## HoPt$_4$In (F-43m)
DFT (r2SCAN) results
field gradient Vzz (Ho): 0.00 ×10²¹ V/m²
field gradient Vzz (In): 0.00 ×10²¹ V/m²

## BaY$_2$MgO$_5$ (Immm)
DFT (r2SCAN) results
field gradient Vzz (Ba): -11.1 ×10²¹ V/m²
field gradient's asymmetry (Ba): 0.71
quadrupole coupling size (Ba): 63.3 MHz
highest NQR line (Ba): 34.2 MHz
field gradient Vzz (Y): -6.89 ×10²¹ V/m²
field gradient's asymmetry (Y): 0.79

## LiAc$_4$RhO$_8$ (Cmmm)
DFT (r2SCAN) results
field gradient Vzz (Li): 0.40 ×10²¹ V/m²
field gradient's asymmetry (Li): 0.01
quadrupole coupling size (Li): 0.386 MHz
highest NQR line (Li): 0.193 MHz
field gradient Vzz (Rh): 14.8 ×10²¹ V/m²
field gradient's asymmetry (Rh): 0.07

## Sr$_3$In$_2$(PO$_4$)$_4$ (P2$_1$/c)
DFT (r2SCAN) results
field gradient Vzz (In): -2.90 ×10²¹ V/m²
field gradient's asymmetry (In): 0.50
quadrupole coupling size (In): 54.2 MHz
highest NQR line (In): 8.84 MHz

## LaAl$_3$Br$_{12}$ (P3$_1$21)
r²SCAN+rVV10 results
field gradient Vzz (La): -4.17 ×10²¹ V/m²
field gradient's asymmetry (La): 0.93
quadrupole coupling size (La): 20.8 MHz
highest NQR line (La): 4.04 MHz

## Ca$_2$RhPd (P4/mmm)
DFT (r2SCAN) results
field gradient Vzz (Pd): 3.60 ×10²¹ V/m²
field gradient's asymmetry (Pd): 0.00
quadrupole coupling size (Pd): 57.5 MHz
highest NQR line (Pd): 17.3 MHz

## Hf$_2$Sb (I4/mmm)
DFT (r2SCAN) results
field gradient Vzz (Hf): -6.98 ×10²¹ V/m²
field gradient's asymmetry (Hf): 0.00
quadrupole coupling size (Hf): 569 MHz
highest NQR line (Hf): 122 MHz
field gradient Vzz (Sb): 11.0 ×10²¹ V/m²
field gradient's asymmetry (Sb): 0.00

## AgGaGeS$_4$ (AGGS) (I-4)
DFT (r2SCAN) results
field gradient Vzz (Ge): 1.66 ×10²¹ V/m²
field gradient's asymmetry (Ge): 0.00
quadrupole coupling size (Ge): 7.85 MHz
highest NQR line (Ge): 1.31 MHz
field gradient Vzz (S): 12.7 ×10²¹ V/m²
field gradient's asymmetry (S): 0.99

## BiScS$_2$ (C2/c)
r²SCAN+rVV10 results
field gradient Vzz (Bi): 77.9 ×10²¹ V/m²
field gradient's asymmetry (Bi): 0.03
quadrupole coupling size (Bi): 795 MHz
highest NQR line (Bi): 132 MHz
field gradient Vzz (Sc): -0.73 ×10²¹ V/m²
field gradient's asymmetry (Sc): 0.45

## AgPu2S4 (Fd-3m)
r²SCAN+rVV10 results
field gradient Vzz (Ag): 0.01 ×10²¹ V/m²
field gradient Vzz (S): 4.13 ×10²¹ V/m²
field gradient's asymmetry (S): 0.07
quadrupole coupling size (S): 6.94 MHz
highest NQR line (S): 3.47 MHz

## MgAu$_3$Zn$_3$ (R-3)
DFT (r2SCAN) results
field gradient Vzz (Mg): 0.74 ×10²¹ V/m²
field gradient's asymmetry (Mg): 0.00
quadrupole coupling size (Mg): 3.54 MHz
highest NQR line (Mg): 1.06 MHz
field gradient Vzz (Zn): 5.36 ×10²¹ V/m²
field gradient's asymmetry (Zn): 0.35

## C$_4$H$_{14}$CdCl$_2$N$_2$O$_5$S (P2$_1$)
r²SCAN+rVV10 results
field gradient Vzz (Cd): -1.90 ×10²¹ V/m²
field gradient's asymmetry (Cd): 0.50
field gradient Vzz (S): -1.09 ×10²¹ V/m²
field gradient's asymmetry (S): 0.45
quadrupole coupling size (S): 1.84 MHz
highest NQR line (S): 0.950 MHz

## K3Na3MnBr8 (R-3m)
r²SCAN+U+rVV10 results
field gradient Vzz (K): -1.38 ×10²¹ V/m²
field gradient's asymmetry (K): 0.24
quadrupole coupling size (K): 2.02 MHz
highest NQR line (K): 1.02 MHz
field gradient Vzz (Na): 0.27 ×10²¹ V/m²
field gradient's asymmetry (Na): 0.32

## Y$_2$BiTeO$_8$ (Cmmm)
DFT (r2SCAN) results
field gradient Vzz (Te): 5.42 ×10²¹ V/m²
field gradient's asymmetry (Te): 0.89

## Mn$_2$HfSe$_6$ (C2/m)
r²SCAN+rVV10 results
field gradient Vzz (Mn): -0.90 ×10²¹ V/m²
field gradient's asymmetry (Mn): 0.94
quadrupole coupling size (Mn): 7.20 MHz
highest NQR line (Mn): 1.92 MHz
field gradient Vzz (Hf): -6.52 ×10²¹ V/m²
field gradient's asymmetry (Hf): 0.26

## Sc$_4$SnBiO (Cmcm)
DFT (r2SCAN) results
field gradient Vzz (Sn): -1.91 ×10²¹ V/m²
field gradient's asymmetry (Sn): 0.83
field gradient Vzz (Bi): -4.61 ×10²¹ V/m²
field gradient's asymmetry (Bi): 0.37
quadrupole coupling size (Bi): 47.1 MHz
highest NQR line (Bi): 7.76 MHz